Simulation summary

## ordered Sr0.5Ca0.5SiF6 in No. 3
G₀W₀@r²SCAN, before the exciton results
calculated Eg (G0W0, no excitonic correction): 12.71 eV

## NbSbO4 in P21/c
G₀W₀@r²SCAN, before the exciton results
calculated Eg (G0W0, no excitonic correction): 4.14 eV